At the LAK on r2SCAN geometries level, an O atom (neighbours Ga at 1.82 Å (which has 4 O), Ga at 1.89 Å (5 O), Ga at 1.89 Å (4 O); 3.89 Å from the defect) at interstitial H (charge -1; as H on metal; nearest metals Ga at 1.6 Å, Ga at 2.3 Å, Ga at 2.4 Å, Ga at 2.9 Å and In at 3.2 Å) in amorphous In-Ga oxide (In:Ga = 1:5) (remark: such values missed their lab check; a learned potential made the glass; usually not the lowest form at this charge) shows a ¹⁷O QCC (C_Q) of 5.37 MHz and an EFG asymmetry parameter η of 0.39.